DFT results

clean p(2×2)-reconstructed Si0.5Ge0.5(100) surface with asymmetric dimers, Hf atom (bonded to 4 Cl, and to 2 Ge of the surface) of intact adsorbed HfCl4, surface coverage 0.82 nm⁻² | HSE06 ΔSCF on r²SCAN+rVV10 geometries (remark: not checked against measurements; one random arrangement of the alloy; less sure, as electrons probably drifted into a level that the hole pulls down; less sure for a transition metal in a compound) | Hf 4f7/2 core-level shift with respect to Hf bound to 4 Cl atoms in gaseous HfCl4: -2.16 eV
indium-doped diamond (Fd-3m, 1.56% of C sites substituted, 2.8×10²¹ cm⁻³), neutral dopants in a periodic supercell, undoped r2SCAN lattice parameters, without SOC | TASK on r²SCAN geometries (remark: not checked against measurements; its carriers are neither clearly free nor bound; the valence band edge is ill-defined) | calculated E − E_VBM of the second-lowest minority-spin impurity band in the gap, band average: 0.89 eV | calculated bottom of the second-lowest minority-spin impurity band in the gap above the valence band edge: 0.70 eV | calculated E_top − E_VBM of the second-lowest minority-spin impurity band in the gap: 1.23 eV | fractional occupancy of the second-lowest impurity band in the band gap, minority spin: 54 % | on-site In weight of the second-lowest spin-minority impurity band within the band gap: 25 % | projected weight on the indium dopant's neighbours of the second-lowest minority-spin impurity band in the band gap: 34 %
near-surface F diffusion into the Si-terminated ZrSi2(021) slab, axes c < a < b, 1.6 F atoms/nm², from its most stable site up to 2.58 Å deep to that 2.58 to 5.16 Å deep | BEEF-vdW + harmonic transition-state theory on rescaled rev-vdW-DF2 geometries and vibrations (remark: not checked against measurements; the saddle leads to a state with a displaced host atom) | log₁₀(k/s⁻¹) at 200 °C: 4.4 | log₁₀(k/s⁻¹) at 300 °C: 5.8 | log₁₀(k/s⁻¹) at 400 °C: 6.9
non-crystalline In-Zn oxide of metal composition In:Zn = 1:5, Zn atom (bonded to 4 O; 2.69 Å from the defect) at an O vacancy holding two H (charge 0; as two H on metals; the missing O was bonded to 2 In and 2 Zn; nearest metals Zn at 1.9 Å, In at 2.2 Å, In at 2.5 Å, Zn at 2.7 Å and Zn at 3.6 Å) | r2SCAN meta-GGA (remark: not checked against measurements; a learned potential made the glass; with the core hole its sign may differ) | Zn 1s XPS binding energy shift (initial-state approximation) referenced to the mean of all Zn sites in the defect-free film: -0.03 eV | ΔEB(Zn 1s, initial state) with respect to the same site in the defect-free cell: -0.02 eV
amorphous In-Ga-Zn oxide (In:Ga:Zn = 2:1:3), Zn atom (bonded to 4 O; 2.75 Å from the defect) (the higher in shift of 2 such) at interstitial H (charge +1; as a hydroxyl; nearest metals In at 2.5 Å, Zn at 2.6 Å, In at 2.6 Å, Zn at 2.7 Å and Zn at 2.8 Å) | r2SCAN meta-GGA (remark: not checked against measurements; a learned potential made the glass; without the cell's charged background, about 0.2 eV higher per unit of positive charge; with the core hole its sign may differ) | Zn 1s XPS binding energy shift (initial-state approximation) referenced to the mean of all Zn sites in the defect-free film: 0.33 eV | ΔEB(Zn 1s, initial state) with respect to the same site in the defect-free cell: 0.09 eV
cleavage of the Si–N bond of the silicon nitride cluster model SiF3-N(SiH3)2 by H3PO4 in aqueous solution, no further explicit solvent waters, etchant at 1 M, associative pathway | r²SCAN-D4/SMD//B3LYP-D4 (remark: this method missed its lab check) | Gibbs free energy of association of the separated reactants into the reactant complex at 25 °C: 29.0 kJ mol⁻¹ | first transition-state free energy referenced to the reactants at infinite separation (silicon–oxygen bond formation, 25 °C): 32.3 kJ mol⁻¹ | ΔG of the first intermediate (adduct) vs. separated reactants at 25 °C: 25.3 kJ mol⁻¹ | ΔG of TS2 vs. separated reactants (H transfer, 25 °C): 34.3 kJ mol⁻¹ | Gibbs energy ΔG of the 2nd intermediate (addition complex) relative to the infinitely separated reactants at 25 °C: 13.4 kJ mol⁻¹ | ΔG(TS3, Si–N cleavage) vs. separated reactants at 25 °C: 23.7 kJ mol⁻¹
rhombohedral BTO, Nb_Ba | DD-RSH-CAM (remark: a further charge may be stable) | maximum stable charge state: 3 e | lowest value of q among the stable charge states: 0.00 e
non-crystalline Ga-Zn oxide of metal composition Ga:Zn = 2:1, Zn atom (bonded to 4 O; 2.72 Å from the defect) at interstitial H (charge +1; as a hydroxyl; nearest metals Zn at 2.4 Å, Zn at 2.5 Å, Ga at 2.6 Å, Zn at 2.7 Å and Ga at 3.0 Å) | r2SCAN meta-GGA (remark: not checked against measurements; a learned potential made the glass; includes a lasting rearrangement of the glass; without the cell's charged background, about 0.2 eV higher per unit of positive charge; with the core hole its sign may differ) | Zn 1s XPS binding energy shift (initial-state approximation) referenced to the mean of all Zn sites in the defect-free film: -0.18 eV | ΔEB(Zn 1s, initial state) with respect to the same site in the defect-free cell: 0.09 eV
bare β-Si3N4 (0001) surface, surface Si atom (bonded to 3 N, and to O of the adsorbate; 0.2 Å below the adsorbate-free surface's top heavy atom) beside reacted Mo(CO)6 (split into C5MoO5 (on N and Si) and CO (on N and Si)), surface coverage 0.67 nm⁻² | HSE06 ΔSCF on r²SCAN+rVV10 geometries (remark: its lab check passed, but had no case like this; the surface is metastable, as it has a lower form; other products may be lower) | BE(Si 2p3/2) relative to E_vac of the surface prior to adsorption (single-line experimental calibration): 108.11 eV | Si 2p3/2 chemical shift referenced to the substrate's own Si 2p3/2 line: 1.30 eV
Al(CH3)I(a) → Al(CH3)(a) + I(a) on the Cu(111) facet | optB88-vdW//rev-vdW-DF2 (remark: the same calculation in rev-vdW-DF2 missed its lab check; a bond is so stretched that an adsorbate may be little more than its pieces) | intrinsic activation energy of the surface step, from the adsorbed reactant: 0.06 eV
[Cu(C7H4O3)(H2O)4](aq) + e⁻ ⇌ [Cu(C7H5O3)(OH)]⁻(aq) + 3 H2O, ligand, in any protonation state: salicylate | r²SCAN-D4/SMD//B3LYP-D4 with 12 explicit outer waters (remark: the method's mean absolute error on like measurements is 0.30 V) | E° vs SHE: -0.40 V
niobium disilicide (P6222), vacancy-mediated Pd diffusion, on the Si sublattice, in a pair with one Si vacancy | r2SCAN meta-GGA (remark: this method missed its lab check) | activation energy of diffusion at a fixed vacancy concentration: 0.64 eV
a 5-atom Au cluster on α-cristobalite SiO2(101) with 2.4 OSiMe3 and 2.4 OH per nm², lowest form found, unreacted with the surface | r²SCAN+rVV10 (remark: this method missed its lab check; may include a change of the surface itself; an atom lies within the surface; the flat form isn't level) | energy per atom to break the cluster up completely into isolated adatoms on the surface: 1.53 eV | E_(N−1) + E1 − EN (adsorbed clusters and isolated adatom): 1.45 eV | formation energy per atom relative to the bulk metal: 1.61 eV | per-atom atomisation energy of the adsorbed cluster into gas-phase atoms, leaving the clean slab: 2.21 eV | splitting energy into 3-atom + 2-atom adsorbed clusters: 1.02 eV
amorphous Ga-Zn oxide (Ga:Zn = 1:1), O atom (bonded to 2 Ga and 1 Zn at 1.79 to 2.01 Å), defect-free, quenched sample 5 | r²SCAN with semicore states (remark: such values missed their lab check; a learned potential made the glass) | ¹⁷O quadrupolar coupling constant C_Q: 4.61 MHz
luzonite Ga3AlAs4 (P-43m), interstitial Cl, an ordered alloy | r²SCAN with HSE06 band edges (remark: a lower state may be missing) | ZPL of the conduction-band-to-defect transition (initial charge state 0): 0.94 eV | relaxation energy for electron capture in charge state 0: 1.13 eV
cleavage of the Si–O bond by HF in water for the Si(OH)3-OSi(OH)2F cluster model of SiO2, extra explicit waters: 3, etchant: 1 M, mechanism: associative | ωB97M-V/C-PCM//B3LYP-D4 (remark: this method missed its lab check; the change with temperature is unreliable) | log₁₀(k_TST/s⁻¹) per bond (80 °C, [etchant] = 1 M): 2.7
ScAl (Pm-3m), Co migration by the vacancy mechanism, on Al's site, paired with a vacancy of Al | r2SCAN meta-GGA | Bader charge on Co in the most stable configuration: -1.69 e | μ(Co) in the lowest-energy state: 1.56 Bohr magnetons | ΔV_rel (ground state): -9.7 Å^3 | d_min(Co-Sc) in the lowest-energy configuration: 2.78 Å | d_min(Co-Al) in the lowest-energy configuration: 3.21 Å
amorphous multicomponent oxide with In, Ga and Zn cations in a mole ratio of 5:1:3, O atom (bonded to 2 In and 2 Zn; 2.71 Å from the defect) at an O vacancy holding two H (charge +2; as one H on metal and a hydroxyl; the missing O was bonded to 2 In, 1 Ga and 1 Zn; nearest metals In at 2.2 Å, Zn at 2.2 Å, In at 2.3 Å, Ga at 2.3 Å and In at 3.4 Å) | r2SCAN meta-GGA (remark: such values missed their lab check; a learned potential made the glass) | ¹⁷O quadrupolar coupling constant C_Q: -2.52 MHz | asymmetry parameter η of the electric field gradient tensor: 0.75
bare a-Al2O3 surface, recoil ejection of O from the surface, 11.21 eV primary knock-on atom O in the topmost position, 2 O–Al bonds to the slab, directed along the normal toward vacuum, 1.11 nm² cell, 0 K, one simulation | r²SCAN molecular dynamics (remark: a learned potential made the glass) | largest force drawing O back toward the surface: 6.04 eV/Å | height of the O atom above its initial position when the force peaks: 0.98 Å | polar ejection angle θ as the O clears the surface: 43 deg | parallel kinetic energy E∥ of O on clearing the surface: 0.56 eV | lattice kinetic energy as the departing O atom clears the slab: 0.68 eV | displacement of the most displaced slab atom as the oxygen atom clears the surface: 0.85 Å
H_O (one H on an O site) in amorphous In-Si-Zn oxide with In:Si:Zn = 3:1:2, mean over sites, Fermi level at the conduction band minimum, against ½O2 and ½H2 | HSE06 (relaxed in HSE06) (remark: a learned potential made the glass; not checked against measurements; some of its traps are shallow in r2SCAN, and may ionise in a larger cell; at some sites another trap is over 1 eV lower) | formation energy in charge state -1: 4.16 eV
amorphous multicomponent oxide with In, Ga and Zn cations in a mole ratio of 1:4:1, O atom (bonded to 1 In, 1 Ga and 2 Zn at 1.96 to 2.17 Å), defect-free, melt-quenched sample 7 | LAK on r²SCAN geometries (remark: such values missed their lab check; a learned potential made the glass) | ¹⁷O quadrupolar coupling constant C_Q: 2.13 MHz
4H-silicon carbide, Mg_Si–F_i complex, 4H polytype, charge +1, spin 1, on the quasi-cubic site of Si, about Cs symmetry, nucleus: Si with 4 C at 1.85 to 1.89 Å, 1.85 Å from the atom with the most spin, mean of 2 alike, the higher in isotropic coupling's size of 2 such | r²SCAN on HSE06 geometries | spin density integrated over the atom's Voronoi cell: -0.002 electrons
Si–O scission in SiO2 by F⁻(aq) with NH4⁺(aq) (cluster model: Si(OSiH3)2(OH)-OH), 3 additional explicit water molecules, 1 M preassociated etchant, associative pathway | ωB97M-V/C-PCM//B3LYP-D4 (remark: this method missed its lab check) | ΔG‡ at 25 °C (maximum rise in G from the reactants or any prior minimum): 58.1 kJ mol⁻¹ | log10 of the per-bond transition state theory rate in s⁻¹ at 25 °C with 1 M preformed etchant complex: 2.6
Ga vacancy near the interface of SiO2 on the polar faces of GaN, 0.6 Å into the GaN from interface 1, the Ga face, (0001), of GaN against SiO2, at a site bonded to 3 N + 1 O, Fermi level at the VBM of GaN, against α-Ga | HSE06 hybrid DFT (remark: one site in one model; a nearby site is lower; a lower state of another sort isn't counted; includes a wider rearrangement of the stack; a hybrid's energy for a metal is a doubtful reference; not checked against measurements) | defect formation energy in charge state -1: 8.96 eV | defect formation energy in charge state -3: 13.92 eV
amorphous In-Ga-Zn oxide (In:Ga:Zn = 3:1:2), O atom (bonded to 4 In; 3.10 Å from the defect) at an O vacancy with one H 3.3 Å away (charge -1; as H on metal; the missing O was bonded to 3 In and 1 Zn; the metals nearest to the vacant site are In at 1.7 Å, In at 2.1 Å, In at 2.5 Å, In at 2.7 Å and Zn at 3.7 Å) | LAK on r²SCAN geometries (remark: such values missed their lab check; a learned potential made the glass; it may ionize in a larger cell; metals trap two of the electrons, and in HSE06 such forms are almost never as stable as charge +1) | ¹⁷O quadrupolar coupling constant C_Q: -1.43 MHz
Pd diffusion along the coincidence interface between Cu (111) and the (0001) face of β-Si3N4, near-coincidence 9:1 cell, rotated through 0°, Si3N4 layer under -0.3% and -0.3% in-plane strain | r2SCAN meta-GGA (remark: this method missed its lab check; an idealized interface; may depend on the cell's width) | minimum activation energy over directions, referenced to bulk diffusion: -0.19 eV | activation energy in the easiest direction minus the bulk value, plus the segregation energy: -0.33 eV
amorphous multicomponent oxide with In, Ga and Zn cations in a mole ratio of 3:1:1, O atom (bonded to 3 In and 1 Zn; 2.87 Å from the defect) at an O vacancy (charge +2; the missing O was bonded to 3 In and 1 Zn; nearest metals In at 2.5 Å, In at 2.6 Å, Zn at 2.7 Å, In at 2.9 Å and In at 3.4 Å) | HSE06 on r²SCAN geometries (remark: such values missed their lab check; a learned potential made the glass) | ¹⁷O quadrupolar coupling constant C_Q: 1.49 MHz
Si(111):F (1 F per top Si), etch step (*Si)2SiF2 + Br2(g) → (*Si)SiBrF2 + *SiBr (Br2 breaking the Si-Si back bond; once the site has reacted with 1 F2), in-plane cell area of 1.15 nm² | transition-state theory on HSE06-D3(BJ)//r²SCAN+rVV10 with a ωB97M-V cluster correction (remark: r2SCAN+rVV10 missed its lab check on barriers; a lower path may exist; an adsorbed atom starts beneath the surface) | log10 of the reaction rate per free site in s⁻¹ from the gas phase at 1 Torr and 25 °C: -17.3 | log10 of the reaction rate per free site in s⁻¹ from the gas phase at 1 Torr and 250 °C: -9.0 | log10 of the reaction rate per free site in s⁻¹ from the gas phase at 1 Torr and 600 °C: -4.4 | log10(k/s⁻¹) for barrier crossing from the adsorbed state at 25 °C: -10.0 | log10(k/s⁻¹) for barrier crossing from the adsorbed state at 250 °C: -0.5
tungsten mononitride (Pm-3m), vanadium on the W site, Δμi ≤ 0 and vacancy E_f ≥ 0 as the only bounds on the rich limits, no limits from other compounds | RPBE on r²SCAN geometries (remark: not checked against measurements) | heat of solution of bulk vanadium at the W-rich limit: -0.63 eV | heat of solution of bulk vanadium at the N-rich limit: -1.10 eV
F adsorbed on clean GaAs(110), coverage 1.5 nm⁻², removal of one surface atom as GaF(g), cell area 1.35 nm² | r²SCAN+rVV10 (remark: not checked against measurements; a rebuilt layer, which a real surface needn't reach; an upper bound) | lowest removal energy found among the sites, with any ligands supplied by the surface: 2.74 eV
bare zinc-blende ZnS(110), Si atom (in Cl3Si; bonded to 3 Cl, and to S of the surface) of reacted SiCl4 (split into Cl3Si (on S and Zn) and Cl (on Zn)), coverage 0.82 per nm² | HSE06 ΔSCF on r²SCAN+rVV10 geometries (remark: not checked against measurements; other products may be lower) | Si 2p3/2 core-level shift with respect to Si bound to 4 Cl atoms in gaseous SiCl4: -2.12 eV
the aqueous cleavage of the In-P bond of In(OH)2(H2O)-PH2 (a cluster model of InP) by acetic acid, 3 further explicit waters, etchant at 1 mol/L, a path on which the metal first binds the new group | ωB97M-V/C-PCM//B3LYP-D4 (remark: this method missed its lab check; includes the metal's uptake of water; the metal may hold too few waters) | ΔG of INT3 vs. separated reactants (bond intact, new ligand other than H2O on the metal, 25 °C): -20.2 kJ mol⁻¹ | free energy of the In–O bond-breaking transition state TS4 relative to the isolated reactants at 25 °C: -2.5 kJ mol⁻¹ | free energy of the fourth intermediate referenced to the isolated reactants, bond still whole with a new group other than water on the metal, T = 25 °C: -18.0 kJ mol⁻¹ | free energy of TS5 (In-P bond breaking) at 25 °C with respect to the separated reactants: -12.1 kJ mol⁻¹ | G_rel of the product complex (25 °C, reference: infinitely separated reactants): -25.2 kJ mol⁻¹